| compound | symmetry | case | functional | remark | E_surf [J m-2] | experiment |
|---|---|---|---|---|---|---|
| Sn₄CuAuCo₂ | P3̄m1 | (101̄0) surface plane, slab thickness = 10.5 Å | DFT-PBEsol | - | 1.17 | - |
| ZnNi₈Si₂ | Immm | (001) surface plane, slab thickness = 10.6 Å | DFT-HSE06 | doubtful: it includes the strain energy of another functional's geometry | 2.35 | - |
| CaK₂Br₄ | C2/m | (100) surface plane, slab thickness = 18.3 Å | r²SCAN+D3(BJ)-ATM | - | 0.22 | - |
| Bi₃Sr₄Ba₂O₂ | I4/mmm | (101) surface plane, slab thickness = 9.9 Å | HSEsol | doubtful: it includes the strain energy of another functional's geometry | 0.57 | - |
| Tl2HgGeTe4 | I-42m | (100) surface, 12.5 Å film | MACE-MPA-0 (machine-learned potential) | - | 0.07 | - |
| Ni₆W₇ | R3̄m | (101̄1) surface plane, slab thickness = 12.2 Å | DFT-r2SCAN | - | 3.20 | - |
| CuRh | I4₁/amd | (101) surface plane, slab thickness = 9.9 Å | DFT-r2SCAN | - | 2.11 | - |
| CrPd5Au6 | Immm | (001) surface, 11.9 Å film | PET-OMat-S (machine-learned potential) | not the ground state | 1.16 | - |
| TaFeB | P-62m | (10-10) surface, 20.5 Å film | DFT-PBEsol | doubtful: the cells may be in different spin or electronic states, so their differences needn't come from the stated change | 4.09 | - |
| Ag₂BaSb₂ | P4/nmm | (110) surface plane, slab thickness = 4.8 Å | DFT-r2SCAN | - | 0.57 | - |
| monoclinic ZrO2 | P21/c | (001) surface, 5.2 Å film | rigid-ion Morse (force field) | - | 2.24 | ZrO2 (monoclinic, P21/c): mean surface energy 3.4 J/m² (surface enthalpy, anhydrous surface, averaged over facets, calorimetry on nanoparticles) |
| RhTaP | Pnma | (010) surface plane, slab thickness = 3.7 Å | MACE-MPA-0 (machine-learned potential) | - | 1.89 | - |